First-principles data

With optB86b-vdW, we obtain for orthorhombic ordered Sn$_{0.6}$Si$_{0.3}$Ge$_{0.1}$ (Imm2) (remark: doubtful: it includes the strain energy of another functional's geometry) a mixing energy relative to Sn$_{3}$Si$_{2}$ and Sn$_{3}$Ge$_{2}$ in the Imma structure of 4.111 meV per atom.